{"formula": "Zr4CrN5", "sg": "R-3m", "xc": "PET-OMat-S (machine-learned potential)", "volume [Å³/atom]": 11.4}